Calculated properties

| Compound | Space group | System | Method | Remark | Result |
|---|---|---|---|---|---|
| Cl-terminated Si(111) surface, one Cl atop each top Si atom, after F substitution of 5.2 Cl nm⁻² | - | removal of one surface atom as SiF(g), lateral cell area of 1.15 nm² | rev-vdW-DF2//r²SCAN+rVV10 | not checked against measurements; an upper bound | removal energy (at the easiest site found, with any ligands taken from the surface) 5.50 eV |
| reaction Rh(C2H4)2(acac)(g) + 8 H2O(g) → Rh(s) + 2 C2H4(g) + 5 CO2(g) + 23/2 H2(g) | - | acac: acetylacetonate | r²SCAN+rVV10//rev-vdW-DF2 | this method missed its lab check, putting depositions too far uphill | electronic reaction energy 5.71 eV; reaction free energy with each gas at 1 bar (200 °C) -1.82 eV; reaction free energy with each gas at 1 bar (300 °C) -2.93 eV; reaction free energy with each gas at 1 bar (400 °C) -4.06 eV |
| O vacancy with 2 added F atoms near the amorphous HfO$_2$/amorphous SiO$_2$ interface | - | 1.2 Å from interface 1 on the amorphous HfO$_2$ side | r²SCAN | one site in one model; a nearby site is lower; a lower state of another sort isn't counted; a lower structure may be missing; includes a wider rearrangement of the stack; not checked against measurements | binding energy (positive if bound) relative to 2 separate atoms of interstitial F 4.7 Å into the amorphous HfO2 (Fermi level at the VBM of amorphous HfO2) 0.16 eV; binding energy (positive if bound) relative to 2 separate atoms of interstitial F 4.7 Å into the amorphous HfO2 (Fermi level at mid-gap of amorphous HfO2) 2.62 eV |
| monoclinic ZrO$_2$ | P2$_1$/c, #14 | oxygen-germanium pair (O$_{\mathrm{i}}$–Ge$_{\mathrm{Zr}}$), charge 0, on the O site with 4 Zr at 2.15 to 2.27 Å, atom: Zr with 8 O at 2.03 to 2.66 Å, 2.7 Å from the defect | HSE06 ΔSCF on r²SCAN geometries | such values missed their lab check, which had only other elements | core-level Zr 3d binding-energy shift (relative to the perfect crystal) -0.13 eV |
| low-density amorphous structure of InGaZnO$_4$ at 5.53 grams per cubic centimetre | - | O atom (neighbours Ga at 1.83 Å (which has 5 O), Zn at 1.90 Å (4 O), Zn at 1.91 Å (4 O)), quenched sample no. 7, free of defects | r²SCAN | not checked against measurements; a learned potential made the glass | initial-state O 1s binding-energy shift (relative to its element's mean in the defect-free film) -0.47 eV |
| amorphous ternary oxide containing indium and gallium in a mole ratio of 3 to 1 | - | O atom (bonded to 1 In and 2 Ga at 1.84 to 2.08 Å), quenched sample no. 2, free of defects | LAK on r²SCAN geometries | such values missed their lab check; a learned potential made the glass | quadrupole coupling C_Q of ¹⁷O 5.20 MHz |
| bare Ir(111) surface | - | N atom (bonded to 3 Ir of the surface) of adsorbed atomic N, surface coverage 0.98 nm⁻² | r²SCAN ΔSCF on r²SCAN+rVV10 geometries | - | core-level N 1s binding energy (from the Fermi level, calibrated to one measured line) 397.48 eV |
| reactant complex of the gas-phase reaction Si(CH3)3(N(CH3)2) + Si(OH)3(Si(OH)3) → Si(CH3)3(Si(OH)3) + Si(OH)3(N(CH3)2) | - | singlet; second reactant: a molecular model of an oxygen vacancy, which is an Si-Si bond; surface modeled: silica | PW6B95-D3(BJ)//ωB97X-D3(BJ) | not checked against measurements | enthalpy at 298 K relative to the separated reactants -42.9 kJ/mol |
| amorphous ternary oxide containing indium and zinc in a mole ratio of 5 to 1 | - | O atom (bonded to 3 In at 1.99 to 2.08 Å), quenched sample no. 1, free of defects | LAK on r²SCAN geometries | such values missed their lab check; a learned potential made the glass | quadrupole coupling C_Q of ¹⁷O 4.72 MHz |
| (0001) face of beta-Si$_3$N$_4$ carrying 6.0 NH$_2$ sites and 6.0 NH sites per nm² | - | gain peak (mostly the antisymmetric deformation of CH3 bonded to N) in the infrared difference spectrum (after less before, reacting groups only, field normal to the surface, 20 cm-1 line width) of the step N-H* + SiMe2(NMe2)2 → N-SiMe2(NMe2)* + HNMe2, lateral cell size 1.5 nm² | r²SCAN+rVV10 | such values missed their lab check in r2SCAN+rVV10; the product may have lower forms | harmonic wavenumber 1505 cm-1 |
| electron-impact ion-pair formation from gas-phase CoOI$_2$ giving CoI$_2$⁺ and O⁻ | - | - | B2GP-PLYP-D3(BJ)//ωB97X-D3(BJ) | not checked against measurements; a ground state's spin is unsure | thermochemical threshold energy at 0 K 9.76 eV |
| Au(C$_3$H$_4$N$_2$)(H$_2$O)$_3$³⁺ (aq) | - | square planar, singlet, ligand bound by 1 ring N, protonated at ring N; ligand, in any protonation state: pyrazole | ωB97M-V/SMD//B3LYP-D4 with no outer waters | - | intrinsic atomic orbital charge on Au 1.57 e; intrinsic atomic orbital charge on the pyrazole ligand 0.48 e; mean intrinsic atomic orbital charge per water ligand 0.32 e; intrinsic atomic orbital charge on the most positive H 0.484 e |
| w-AlN | - | silicon dopant on a nitrogen site (Si$_{\mathrm{N}}$), total magnetic moment 1 μB for q = 0 and 0 μB for q = -1 | HISS | such values missed their lab check | emission width at 0 K (electron capture at charge 0) 0.53 eV; emission width at 0 K (hole capture at charge -1) 0.52 eV |
| Mo$_3$Si | Pm-3n, #223 | nitrogen interstitial (N$_{\mathrm{i}}$) | RPBE | not checked against measurements | formation energy relative to that of N's most stable site (extreme Mo-rich limit, where a native defect costs no energy) 0.10 eV; formation energy relative to that of N's most stable site (extreme Si-rich limit, where a native defect costs no energy) 0.12 eV; formation energy relative to that of N's most stable site (chemical potentials midway between their two extremes) 0.00 eV |
| Ru(0001)-(2×2) with 0.25 ML of O in hcp sites | - | Cl atom (in a molecule with no bond to the surface; bonded to 2 F) of intact adsorbed ClF3, surface coverage 0.99 nm⁻² | PBEsol ΔSCF on r²SCAN+rVV10 geometries | not checked against measurements; partly dissociated, with a bond stretched by over 18%; at best metastable, as a reacted form is lower; a charge-transfer final state, so the main line may lie higher | core-level Cl 2p3/2 binding-energy shift (relative to Cl bonded to 3 F in gaseous ClF3, after adding the adsorbate-free surface's work function) -6.39 eV |
| pair of neutral Be and C atoms in vacuum | - | lowest-energy electronic solution found | scalar-relativistic r²SCAN | - | highest occupied orbital energy (0.25 Å apart) -11.83 eV; highest occupied orbital energy (0.3 Å apart) -11.67 eV; highest occupied orbital energy (0.35 Å apart) -11.45 eV; highest occupied orbital energy (0.4 Å apart) -11.18 eV; highest occupied orbital energy (0.45 Å apart) -10.86 eV; highest occupied orbital energy (0.5 Å apart) -10.50 eV |